DFT results

Formula	System	Method	Remark	Base-10 logarithm of the per-bond Eyring rate in s⁻¹ at 80 °C and an etchant concentration of 1 mol L⁻¹
aqueous cleavage of the Si-O bond of Si(CH3)3-OSi(OH)3 (a cluster model of a silylated oxide or low-k film) by NH2OH (by its O)	3 further explicit waters, etchant at 1 mol/L, direct path with no adduct	ωB97M-V/C-PCM//B3LYP-D4	this method missed its lab check; the change with temperature is unreliable; a lower path may exist	-10.1
Si–N bond cleavage by F⁻ in the silicon nitride cluster model Si(NHSiH$_{3}$)$_{3}$-NH$_{2}$ in aqueous solution	3 further explicit waters, etchant at 1 mol/L, associative path	DLPNO-CCSD(T)/CBS//B3LYP-D4 plus ωB97M-V/SMD solvation	this method missed its lab check; the change with temperature is unreliable; ωB97M-V's Si-N barriers are far below those from measured etch rates	1.6
aqueous cleavage of the Si-O bond of Si(CH3)3-OSi(OH)3 (a cluster model of a silylated oxide or low-k film) by H2O2 (keeping its O-O bond)	3 further explicit waters, etchant at 1 mol/L, associative path	r2SCAN-D4/SMD//B3LYP-D4	this method missed its lab check; the change with temperature is unreliable	-7.3
the aqueous cleavage of the Si-Cl bond of Si(OSiH3)3-Cl (a cluster model of SiO2 with leftover Cl) by HF2⁻	3 further explicit waters, etchant at 1 mol/L, associative path	PBE0-D3(BJ)/SMD//B3LYP-D4	this method missed its lab check; the change with temperature is unreliable	3.5